First-principles data

tetragonal B2 Cr3 [P4/mbm, No. 127] by PBEsol -> density of states within about 0.2 eV of the Fermi energy 0.765 states/eV per atom, G$_{Hill}$ 217.4 GPa, VRH Young's modulus 532.2 GPa, elastic stiffness constant C$_{11}$ 623.7 GPa, elastic stiffness constant C$_{12}$ 165.8 GPa, elastic stiffness constant C$_{13}$ 192.1 GPa